First-principles data

HSE06+D3(BJ) gives ordered AlSe0.5S0.5 (P21/m, monoclinic) (remark: doubtful: it includes the strain energy of another functional's geometry) an energy of formation of -0.90 eV/atom.
vdW-DF-cx gives SrRuSe3 (Pnma) (remark: doubtful: it includes the strain energy of another functional's geometry) an energy of formation of -0.77 eV/atom.
HSE06 predicts that Cs2Pb2STe2 (C2/m) has an energy of formation of -0.78 eV/atom.
LDA predicts that Sc3CrN (Pm-3m, cubic) (remark: not the ground state; doubtful: it includes the strain energy of another functional's geometry) has an energy of formation of -0.62 eV/atom.
PET-MAD-S 1.6 (machine-learned potential) predicts that Ta4Ru5Ag (C2/m, monoclinic) has an energy of formation of -0.25 eV/atom.
SG4 predicts that NaIn3As2Se2 (P-4m2) has an energy of formation of -0.42 eV/atom.
MACE-MPA-0 (machine-learned potential) gives SbBi3 (Im-3m, cubic) an energy of formation of 0.04 eV/atom.
r2SCAN predicts that Ag4Al (R-3m, rhombohedral) has an energy of formation of -0.01 eV/atom.
HSE06 predicts that In6P3BiSb2 (P3m1, trigonal) (remark: doubtful: it includes the strain energy of another functional's geometry) has an energy of formation of -0.17 eV/atom.
SevenNet-l3i5 (machine-learned potential) gives argentous oxide (P42/mnm, tetragonal) an energy of formation of 0.03 eV/atom. When Ag2O (Pn-3m) is measured, the formation enthalpy is -31.1 kJ/mol, or -0.107 eV/atom (298.15 K).
PBEsol predicts that Cd2Zn2S3Se (R3m) has an energy of formation of -0.66 eV/atom.
OFR2 gives U2CoPtPb (Pmc21) (remark: doubtful: it includes the strain energy of another functional's geometry) an energy of formation of -0.23 eV/atom.
rev-vdW-DF2 gives Au5Al (Pmmn, orthorhombic) (remark: doubtful: it includes the strain energy of another functional's geometry) an energy of formation of -0.18 eV/atom.
TM gives GeCl2F2 (Fdd2, orthorhombic) (remark: doubtful: it includes the strain energy of another functional's geometry) an energy of formation of -1.69 eV/atom.
PBEsol+D3(BJ) gives Al2PAs (Pmn21) (remark: doubtful: it includes the strain energy of another functional's geometry) an energy of formation of -0.43 eV/atom.
r2SCAN+D3(BJ) gives Mo3Pt5 (P4/mmm, tetragonal) an energy of formation of -0.34 eV/atom.